Crystal  Symmetry  Functional  Result
Ni3As2Se2  C2/m, monoclinic  r2SCAN meta-GGA  mean Bader charge (Ni) 0.28 e; mean Bader charge (As) -0.08 e; mean Bader charge (Se) -0.33 e
MnInMoF6  P-31c  r2SCAN+U  mean Bader charge (Mn) 1.65 e; mean Bader charge (In) 0.99 e; mean Bader charge (Mo) 2.15 e; mean Bader charge (F) -0.80 e
CsRb2TeF  P4/mmm, tetragonal  r2SCAN+rVV10  mean Bader charge (Cs) 0.76 e; mean Bader charge (Rb) 0.81 e; mean Bader charge (Te) -1.49 e; mean Bader charge (F) -0.88 e
SnP2O7  P21/c  r2SCAN meta-GGA  mean Bader charge (Sn) 2.79 e; mean Bader charge (P) 3.92 e; mean Bader charge (O) -1.52 e